Calculated properties

Formula & Space group & Case & Method & Remark & Result \\
\hline
N on O's site in amorphous Ga-Zn oxide (Ga:Zn = 1:2) & - & at an O site originally bonded to Ga at 1.86 Å, Ga at 1.88 Å, Zn at 1.96 Å & HSE06 (relaxed in HSE06) & a learned potential made the glass; not checked against measurements, and a related check on crystals missed; one site in one model & transition level below conduction band (+1/0) 1.59 eV; transition level below conduction band (0/-1) 1.23 eV; transition level above valence band (+1/-1) 1.38 eV; transition level above valence band (+1/0) 1.20 eV; transition level above valence band (0/-1) 1.56 eV \\
tetragonal BTO & P4mm & Si dopant on a Ba site & DD-RSH-CAM & the perfect host is probably unstable at 0 K & transition level below conduction band (+1/0) 0.40 eV \\
N_O in amorphous Ga-Zn oxide (Ga:Zn = 5:1) & - & site-averaged & r²SCAN & a learned potential made the glass; not checked against measurements, and a related check on crystals missed; the RPA puts such levels lower in energy & transition level below conduction band (+1/-1) 1.32 eV \\
oxygen vacancy in amorphous mixed Sn–Zn oxide, metal ratio Sn:Zn = 1:1 & - & average over 3 sites, each O site surrounded by 1 Sn + 3 Zn & HSE06 & a learned potential made the glass; not checked against measurements; the RPA puts such levels lower in energy; some of its traps are shallow in r2SCAN, and may ionise in a larger cell & transition level below conduction band (+2/0) 0.07 eV; transition level below conduction band (+2/0, after any downhill hop at each charge) -0.17 eV; transition level below conduction band (+2/0, with both charges kept at one site) 0.14 eV \\
ordered Ge0.25Si0.75 & P-4m2 & F in an interstitial position, ordered alloy & DD-RSH-CAM & a lower state may be missing; this method missed its lab check & transition level below conduction band (+1/-1) 0.21 eV \\
argutite (germania) & - & Si dopant on an O site & HSE06 & the host's gap may be too narrow & transition level below conduction band (+4/+2) 1.17 eV \\
a-In-Ga-Zn-O (In:Ga:Zn = 2:1:2) containing an O_i defect & - & at a site where it rests at charge 0 as a peroxide ion, with O bonded to Zn at 1.99 Å, Zn at 2.05 Å, and O bonded to Ga at 2.10 Å, In at 2.24 Å, Zn at 2.25 Å & DD-PBE0 & a learned potential made the glass; not checked against measurements, and a related check on crystals missed; a single hole may be bound too weakly; one site in one model & transition level below conduction band (-1/-2) 1.93 eV; transition level above valence band (-1/-2) 1.14 eV \\
an O vacancy in amorphous InGaZnO4 of low density (5.24 g/cm³) & - & 168-atom sample no. 3 & HSE06 & a learned potential made the glass; not checked against measurements; the RPA puts such levels lower in energy; corrected for the glass's own relaxation & transition level below conduction band (+2/0, between each charge's most stable site) -0.09 eV \\
trigonal tellurium & P3121 & Ru in an interstitial position & HSE06 & an unsure finite-size correction; a lower state may be missing; spin-orbit coupling matters here, and is left out; less sure for a partly filled d or f shell; a charge may not be stable; this method missed its lab check & transition level below conduction band (+2/+1) 0.43 eV; transition level below conduction band (+1/0) 0.25 eV; transition level below conduction band (0/-1) 0.12 eV \\
a-In-Al-Zn-O (In:Al:Zn = 3:1:2) containing an H_i defect & - & independent structural model 6 with 154 atoms & r²SCAN & a learned potential made the glass; not checked against measurements; the RPA puts such levels lower in energy & transition level below conduction band (+1/-1, between each charge's most stable site, counting only the hydride at -1) -0.97 eV \\
O interstitial in amorphous Ga-Zn-O (Ga:Zn = 1:1) & - & at a site where it rests at charge 0 as a peroxide ion, with O bonded to Zn at 1.96 Å, Zn at 2.07 Å, and O bonded to Zn at 2.03 Å, Zn at 2.16 Å, Zn at 2.19 Å, Zn at 2.42 Å & HSE06 (relaxed in HSE06) & a learned potential made the glass; not checked against measurements, and a related check on crystals missed; the RPA puts such levels lower in energy; one site in one model; may include the glass's own relaxation & transition level below conduction band (0/-2) 1.60 eV \\
romarchite (stannous oxide) & - & Au dopant on a Sn site & DD-RSH-CAM + a hydrogenic model with r2SCAN's band mass & an unsure finite-size correction; spin-orbit coupling matters here, and is left out; less sure for a partly filled d or f shell; the host's gap may be too wide; this method missed its lab check & transition level below conduction band (0/-1) 0.45 eV \\
H interstitial in amorphous Sn-Zn-O (Sn:Zn = 1:2) & - & independent structural model 4 with 154 atoms & HSE06 & a learned potential made the glass; not checked against measurements; the RPA puts such levels lower in energy & transition level below conduction band (+1/-1, between each charge's most stable site, counting only the hydride at -1) -0.96 eV; transition level below conduction band (+1/-1, between each charge's most stable site) -0.66 eV \\
H interstitial in amorphous Sn-Zn-O (Sn:Zn = 2:1) & - & site-averaged & HSE06 & a learned potential made the glass; not checked against measurements; the RPA puts such levels lower in energy; some of its traps are shallow in r2SCAN, and may ionise in a larger cell & transition level below conduction band (+1/-1) -0.71 eV; transition level below conduction band (+1/-1, after any downhill hop at each charge) -0.76 eV \\
ζ-niobium(V) oxide & - & P in an interstitial position & DD-RSH-CAM & a lower state may be missing; this method missed its lab check & transition level below conduction band (+4/+2) 0.49 eV; transition level below conduction band (+2/+1) 0.47 eV \\
molecular O2 trapped interstitially in an amorphous In/Ga/Zn oxide, In:Ga:Zn = 1:4:1 & - & mean over sites next to voids & HISS & a learned potential made the glass; not checked against measurements, and a related check on crystals missed & transition level below conduction band (0/-2) 1.19 eV; transition level below conduction band (0/-1) 1.31 eV; transition level below conduction band (-1/-2) 1.08 eV \\
a-InGaZnO (In:Ga:Zn = 1:3:2) with one O atom replaced by F & - & O site, original bond lengths Ga–O 1.85 Å, In–O 2.06 and 2.12 Å, Zn–O 2.47 Å & r²SCAN & a learned potential made the glass; not checked against measurements; one site in one model; one of its charges may have a lower form; the ion has left its site, so it's more like an interstitial near a neutral vacancy; it settled at another place or with other bonds & transition level below conduction band (+1/-1) -1.02 eV \\
interstitial H in amorphous In-Hf oxide (In:Hf = 5:1) & - & 155-atom sample no. 4 & r²SCAN & a learned potential made the glass; not checked against measurements; the RPA puts such levels lower in energy & transition level below conduction band (+1/-1, between each charge's most stable site, counting only the hydride at -1) -1.07 eV; transition level below conduction band (+1/-1, between each charge's most stable site) -0.28 eV \\
H interstitial in amorphous In-Si-O (In:Si = 14:1) & - & site-averaged & r²SCAN & a learned potential made the glass; not checked against measurements; the RPA puts such levels lower in energy; some of its traps are shallow in r2SCAN, and may ionise in a larger cell & transition level below conduction band (+1/-1) -1.37 eV; transition level below conduction band (+1/-1, after any downhill hop at each charge) -1.36 eV \\
V_O+H complex in a-InLaO with In:La = 5:1 & - & site-averaged & HSE06 (relaxed in HSE06) & a learned potential made the glass; not checked against measurements; the RPA puts such levels lower in energy; some of its traps are shallow in r2SCAN, and may ionise in a larger cell & transition level below conduction band (+1/-1) -0.77 eV; transition level below conduction band (+1/-1, after any downhill hop at each charge) -0.90 eV \\
Cl on O's site in amorphous In-Ga-Zn oxide (In:Ga:Zn = 2:2:1) & - & at an O site originally bonded to Ga at 1.93 Å, In at 2.09 Å, Zn at 2.15 Å, In at 2.15 Å & DD-PBE0 & a learned potential made the glass; not checked against measurements; one site in one model; one of its charges may have a lower form; includes a lasting rearrangement of the glass & transition level below conduction band (+1/-1) -0.11 eV \\
a-InGaZnO (In:Ga:Zn = 1:1:2) with one O atom replaced by F & - & O site, originally CN = 3 with r(O–Ga) = 1.79, 1.85 Å and r(O–Zn) = 1.94 Å & DD-PBE0 & a learned potential made the glass; not checked against measurements; one site in one model; one of its charges may have a lower form; it settled at another place or with other bonds & transition level below conduction band (+1/-1) -0.41 eV \\
N on O's site in amorphous In-Ga-Zn oxide (In:Ga:Zn = 3:1:1) & - & at an O site originally bonded to Zn at 1.92 Å, In at 2.06 Å, In at 2.08 Å & HISS & a learned potential made the glass; not checked against measurements, and a related check on crystals missed; one site in one model; includes a lasting rearrangement of the glass & transition level below conduction band (+1/-1) 0.87 eV \\
2H-molybdenum disulphide & - & Y dopant on a Mo site & HSE06 & not checked against measurements & transition level below conduction band (-1/-2) 0.48 eV \\
a-In-Ga-Zn-O (In:Ga:Zn = 1:2:1) containing an O_i defect & - & at a site where it rests at charge 0 as a peroxide ion, with O bonded to In at 2.11 Å, In at 2.21 Å, and O bonded to Zn at 2.03 Å, Zn at 2.21 Å, In at 2.25 Å & HISS & a learned potential made the glass; not checked against measurements, and a related check on crystals missed; one site in one model & transition level below conduction band (0/-2) 1.12 eV; transition level above valence band (0/-2) 2.62 eV \\
H_i in amorphous SnO2 & - & independent structural model 1 with 156 atoms & DD-PBE0 & a learned potential made the glass; not checked against measurements & transition level below conduction band (+1/-1, between each charge's most stable site, counting only the hydride at -1) -0.94 eV; transition level below conduction band (+1/-1, between each charge's most stable site) -0.25 eV \\
ferroelectric LiNbO3 & R3c & F on O's site & HSE06 & the host's gap is unsure; this method missed its lab check & transition level below conduction band (+1/0) 0.60 eV \\
Cl on N's site beside Cl on N's site in free-standing monolayer h-BN & - & - & rev-vdW-DF2 & the conduction band edge is a weakly bound state; such values missed their lab check & transition level below conduction band (+1/0) 5.10 eV \\
a-In-Ga-Zn-O (In:Ga:Zn = 2:1:1) containing an O_i defect & - & site whose relaxed geometry at charge 0 is a peroxide anion, cation neighbors In at 2.12 and 2.22 Å for one O, Zn at 2.01 Å and In at 2.16 Å for its partner & HISS & a learned potential made the glass; not checked against measurements, and a related check on crystals missed; a single hole may be bound too weakly; one site in one model & transition level below conduction band (0/-1) 0.41 eV; transition level below conduction band (-1/-2) 1.17 eV; transition level above valence band (0/-1) 2.75 eV; transition level above valence band (-1/-2) 1.99 eV \\
a-In-Ga-Zn-O (In:Ga:Zn = 3:1:2) containing an O_i defect & - & site hosting a peroxo group at defect charge 0, one O having Zn and In neighbors at 1.93 and 2.44 Å respectively, its partner three In at 2.27, 2.31 and 2.32 Å & HISS & a learned potential made the glass; not checked against measurements, and a related check on crystals missed; one site in one model; includes a lasting rearrangement of the glass & transition level below conduction band (0/-2) 1.49 eV; transition level above valence band (0/-2) 1.69 eV \\
O interstitial in amorphous In-Ga-O (In:Ga = 1:1) & - & at a site where it rests at charge 0 as a peroxide ion, with O bonded to Ga at 1.89 Å, In at 2.21 Å, and O bonded to In at 2.15 Å, Ga at 2.27 Å, In at 2.37 Å & r²SCAN & a learned potential made the glass; not checked against measurements, and a related check on crystals missed; a single hole may be bound too weakly; one site in one model & transition level below conduction band (0/-1) 1.22 eV; transition level below conduction band (-1/-2) 0.91 eV; transition level above valence band (0/-1) 0.30 eV; transition level above valence band (-1/-2) 0.61 eV \\
1T-hafnium disulphide & P-3m1 & H dopant on a S site & HSE06 & a less sure level; may be too deep; this method missed its lab check & transition level below conduction band (+1/0) 0.13 eV \\